DFT results

Q: What does r2SCAN give for In3ZnRh4 [P4/mmm, No. 123]?
A: The volume-specific absorption cross-section σ_abs/V of a small sphere in H₂O (400–700 nm) is 19 μm²/μm³ and the volume-specific absorption cross-section σ_abs/V of a small sphere in H₂O (700–1350 nm) is 6.0 μm²/μm³.